Calculated properties

- BaTcO3 (Pm-3m): r2SCAN mass per unit volume 7.14 g/cm^3, E_hull (compound itself excluded from the hull) -69 meV atom⁻¹, cohesive energy of the solid 5.78 eV atom⁻¹
- YSe2F (P4/nbm): r²SCAN+rVV10 E_f -2.33 eV atom⁻¹
- GeTc2O6 (P42/mnm): r²SCANh calculated smallest direct band-gap energy Eg,dir 2.23 eV, mass per unit volume 6.47 g/cm^3, E_hull (compound itself excluded from the hull) 10 meV atom⁻¹
- Ba4Y2Ti4O15 (R3): r2SCAN magnetic moment 0.00 μB per atom